DFT results

## non-crystalline InGaZnO4, In atom (bonded to 5 O; to 6 O without the defect; 2.55 Å from the defect) at an O vacancy with one H 2.4 Å away (charge -1; as H on metal; the missing O was bonded to 3 In and 1 Ga; the metals nearest to the vacant site are Ga at 1.4 Å, In at 1.9 Å, In at 2.1 Å, In at 2.5 Å and Ga at 3.4 Å)
r2SCAN results
remark: such values missed their lab check, which had only other elements; a learned potential made the glass; it may ionize in a larger cell; metals trap two of the electrons, and in HSE06 such forms are almost never as stable as charge +1; the sign means little, as η is near 1
¹¹⁵In quadrupole coupling C_Q (eQV_zz/h): 156 MHz
electric-field-gradient (EFG) asymmetry η: 0.92

## In-Ga-Zn oxide (amorphous, 3:1:1 metal atomic ratio), In atom (bonded to 5 O and 1 H; to 5 O without the defect; 2.29 Å from the defect) at interstitial H (charge -1; as H on metal; nearest metals Zn at 1.6 Å, In at 1.9 Å, In at 2.3 Å, Zn at 3.0 Å and Zn at 3.5 Å)
LAK on r²SCAN geometries results
remark: such values missed their lab check, which had only other elements; a learned potential made the glass; usually not the lowest form at this charge
¹¹⁵In quadrupole coupling C_Q (eQV_zz/h): -183 MHz

## amorphous In-Zn oxide (In:Zn = 2:1), In atom (bonded to 5 O; to 6 O without the defect; 2.12 Å from the defect) at an O vacancy (charge 0; the missing O was bonded to 3 In and 1 Zn; nearest metals In at 1.6 Å, In at 2.1 Å, In at 2.4 Å, Zn at 2.7 Å and In at 3.7 Å)
HSE06 on r²SCAN geometries results
remark: such values missed their lab check, which had only other elements; a learned potential made the glass; it may ionize in a larger cell
¹¹⁵In quadrupole coupling C_Q (eQV_zz/h): 199 MHz

## amorphous In-Ga-Zn oxide (In:Ga:Zn = 1:3:2), In atom (bonded to 6 O at 2.05 to 2.32 Å), defect-free, quenched sample 6
r²SCAN with semicore states results
remark: such values missed their lab check, which had only other elements; a learned potential made the glass
¹¹⁵In quadrupole coupling C_Q (eQV_zz/h): 231 MHz

## amorphous In-Ga-O with In:Ga = 2:1, In atom (bonded to 6 O and 1 H; to 6 O without the defect; 1.94 Å from the defect) at interstitial H (charge -1; as H on metal; nearest metals In at 1.9 Å, In at 1.9 Å, Ga at 2.6 Å, In at 3.2 Å and Ga at 3.3 Å)
r2SCAN results
remark: such values missed their lab check, which had only other elements; a learned potential made the glass; usually not the lowest form at this charge; includes a lasting rearrangement of the glass
¹¹⁵In quadrupole coupling C_Q (eQV_zz/h): -125 MHz
electric-field-gradient (EFG) asymmetry η: 0.76

## In-Ga-Zn oxide (amorphous, 4:1:1 metal atomic ratio), In atom (bonded to 5 O; 3.77 Å from the defect) at an O vacancy with one H 2.9 Å away (charge -1; as H on metal; the missing O was bonded to 3 In and 1 Zn; the metals nearest to the vacant site are In at 1.9 Å, In at 2.1 Å, Zn at 2.2 Å, In at 2.2 Å and In at 3.6 Å)
r2SCAN results
remark: such values missed their lab check, which had only other elements; a learned potential made the glass; it may ionize in a larger cell; metals trap two of the electrons, and in HSE06 such forms are almost never as stable as charge +1; the sign means little, as η is near 1
¹¹⁵In quadrupole coupling C_Q (eQV_zz/h): -186 MHz
electric-field-gradient (EFG) asymmetry η: 0.92

## amorphous In-Ga-Zn oxide (In:Ga:Zn = 1:1:4), In atom (bonded to 6 O; 3.89 Å from the defect) at an O vacancy holding two H (charge 0; as two H on metals; the missing O was bonded to 2 In and 2 Zn; nearest metals In at 2.0 Å, Zn at 2.1 Å, Zn at 2.2 Å, In at 2.9 Å and Ga at 3.1 Å)
HSE06 on r²SCAN geometries results
remark: such values missed their lab check, which had only other elements; a learned potential made the glass
¹¹⁵In quadrupole coupling C_Q (eQV_zz/h): 179 MHz

## amorphous In-Zn oxide (In:Zn = 1:1), In atom (neighbours O at 2.07, 2.07, 2.22 and 2.33 Å; H at 1.89 Å; nearest metal Zn at 3.08 Å; 1.89 Å from the defect) at an O vacancy holding two H (charge 0; as two H on metals; the missing O was bonded to 2 In and 2 Zn; nearest metals Zn at 2.0 Å, In at 2.1 Å, Zn at 2.5 Å, In at 2.7 Å and In at 3.4 Å)
LAK on r²SCAN geometries results
remark: such values missed their lab check, which had only other elements; a learned potential made the glass; the structure isn't a minimum in HSE06
¹¹⁵In quadrupole coupling C_Q (eQV_zz/h): -283 MHz
electric-field-gradient (EFG) asymmetry η: 0.72

## In-Ga-Zn oxide (amorphous, 3:2:1 metal atomic ratio), In atom (with a share of the trapped electrons; neighbours O at 2.11, 2.12, 2.21, 2.48 and 2.48 Å; nearest metal In at 3.02 Å; 4.49 Å from the defect) at an O vacancy holding one H (charge -1; as H on metal; the missing O was bonded to 2 In, 1 Ga and 1 Zn; nearest metals Zn at 1.8 Å, Ga at 2.0 Å, In at 2.2 Å, In at 2.6 Å and In at 3.3 Å)
r2SCAN results
remark: such values missed their lab check, which had only other elements; a learned potential made the glass; it may ionize in a larger cell; metals trap two of the electrons, and in HSE06 such forms are almost never as stable as charge +1; includes a lasting rearrangement of the glass; the sign means little, as η is near 1
¹¹⁵In quadrupole coupling C_Q (eQV_zz/h): -189 MHz
electric-field-gradient (EFG) asymmetry η: 0.85

## non-crystalline In2O3, In atom (bonded to 5 O and 1 H; to 6 O without the defect; 2.02 Å from the defect) at an O vacancy holding one H (charge -1; as H on metal; the missing O was bonded to 4 In; nearest metals In at 1.9 Å, In at 2.2 Å, In at 2.4 Å, In at 2.4 Å and In at 3.4 Å)
HSE06 on r²SCAN geometries results
remark: such values missed their lab check, which had only other elements; a learned potential made the glass; it may ionize in a larger cell; metals trap two of the electrons, and in HSE06 such forms are almost never as stable as charge +1; includes a lasting rearrangement of the glass
¹¹⁵In quadrupole coupling C_Q (eQV_zz/h): -290 MHz

## amorphous In-Ga oxide (In:Ga = 1:1), In atom (bonded to 6 O; to 7 O without the defect; 2.21 Å from the defect) at an O vacancy holding one H (charge -1; as H on metal; the missing O was bonded to 2 In and 2 Ga; nearest metals Ga at 1.9 Å, In at 2.1 Å, In at 2.2 Å, Ga at 2.3 Å and Ga at 3.6 Å)
HSE06 on r²SCAN geometries results
remark: such values missed their lab check, which had only other elements; a learned potential made the glass; metals trap two of the electrons, and in HSE06 such forms are almost never as stable as charge +1
¹¹⁵In quadrupole coupling C_Q (eQV_zz/h): -121 MHz

## amorphous In-Zn-O with In:Zn = 5:1, In atom (with a share of the trapped electrons; neighbours O at 2.11, 2.11, 2.14 and 2.18 Å; nearest metal Zn at 2.91 Å; 4.38 Å from the defect) at interstitial H (charge -1; as a hydroxyl; nearest metals Zn at 2.5 Å, Zn at 2.7 Å, In at 2.8 Å, In at 2.8 Å and In at 2.9 Å)
LAK on r²SCAN geometries results
remark: such values missed their lab check, which had only other elements; a learned potential made the glass; it may ionize in a larger cell; metals trap two of the electrons, and in HSE06 such forms are almost never as stable as charge +1
¹¹⁵In quadrupole coupling C_Q (eQV_zz/h): 109 MHz
electric-field-gradient (EFG) asymmetry η: 0.19

## In-Ga-Zn oxide (amorphous, 10:1:1 metal atomic ratio), In atom (with a share of the trapped electrons; neighbours O at 2.07, 2.13 and 2.13 Å; H at 2.34 Å; nearest metal In at 2.97 Å; 1.66 Å from the defect) at an O vacancy with one H 3.6 Å away (charge -1; as H on metal; the missing O was bonded to 3 In and 1 Zn; the metals nearest to the vacant site are In at 1.7 Å, In at 2.0 Å, In at 2.3 Å, In at 3.5 Å and In at 3.9 Å)
HSE06 on r²SCAN geometries results
remark: such values missed their lab check, which had only other elements; a learned potential made the glass; it may ionize in a larger cell; metals trap two of the electrons, and in HSE06 such forms are almost never as stable as charge +1; the sign means little, as η is near 1
¹¹⁵In quadrupole coupling C_Q (eQV_zz/h): 219 MHz
electric-field-gradient (EFG) asymmetry η: 0.89

## In-Ga-Zn oxide (amorphous, 1:2:1 metal atomic ratio), In atom (bonded to 4 O; 3.86 Å from the defect) at an O vacancy (charge 0; the missing O was bonded to 1 In and 2 Ga; nearest metals Ga at 1.5 Å, Ga at 1.8 Å, In at 2.9 Å, In at 2.9 Å and Zn at 3.2 Å)
r2SCAN results
remark: such values missed their lab check, which had only other elements; a learned potential made the glass
¹¹⁵In quadrupole coupling C_Q (eQV_zz/h): 193 MHz
electric-field-gradient (EFG) asymmetry η: 0.72

## amorphous In-Ga-Zn oxide (In:Ga:Zn = 2:1:1), In atom (with a share of the trapped electrons; neighbours O at 2.10, 2.14, 2.23 and 2.36 Å; nearest metal In at 2.86 Å; 3.39 Å from the defect) at interstitial H (charge -1; as a hydroxyl; nearest metals Zn at 2.6 Å, Ga at 2.7 Å, In at 2.7 Å, In at 2.7 Å and Zn at 3.1 Å)
r2SCAN results
remark: such values missed their lab check, which had only other elements; a learned potential made the glass; it may ionize in a larger cell; metals trap two of the electrons, and in HSE06 such forms are almost never as stable as charge +1
¹¹⁵In quadrupole coupling C_Q (eQV_zz/h): -253 MHz
electric-field-gradient (EFG) asymmetry η: 0.35

## amorphous In-Zn oxide (In:Zn = 1:3), In atom (bonded to 5 O at 2.08 to 2.22 Å), defect-free, quenched sample 5
r²SCAN with semicore states results
remark: such values missed their lab check, which had only other elements; a learned potential made the glass
¹¹⁵In quadrupole coupling C_Q (eQV_zz/h): -167 MHz